Computed values

[rev-vdW-DF2] O2 adsorbed on Ru(10-11) (remark: some starts fell apart, so it may be short-lived): minimum adsorbate–surface O–Ru distance = 1.92 Å, O–O bond length in the adsorbate = 1.42 Å